With r²SCAN on r²SCAN+rVV10 geometries, we obtain for reacted SiH2Cl2 (split into ClHSi (on Ir and O), OH (with O from the slab, with no bond to the surface) and Cl (on Ir)) on Ir(111), with a quarter layer of O in fcc hollows (2×2) (coverage 0.98 per nm²) (remark: other products may be lower) a work function with the adsorbate of 5.77 eV.

With r²SCAN on r²SCAN+rVV10 geometries, we obtain for intact adsorbed SiMe3(NHSiMe3) on clean C54-TiSi2(001) (coverage 0.64 per nm²) (remark: the thin slab distorts; the surface is metastable, as it has a lower form; a bond of the surface opens) a work function with the adsorbate of 3.27 eV.

With r²SCAN on r²SCAN+rVV10 geometries, we obtain for intact adsorbed SiMe3(NHSiMe3) on clean W(110) (coverage 0.88 per nm²) (remark: at best metastable, as a reacted form is lower) a work function with the adsorbate of 3.41 eV.

With r²SCAN on r²SCAN+rVV10 geometries, we obtain for reacted ZnEt2 (split into C2H5Zn (on Ru) and C2H5 (on Ru)) on pristine RuAl(110) (coverage 1.00 per nm²) (remark: other products may be lower) a work function with the adsorbate of 4.25 eV.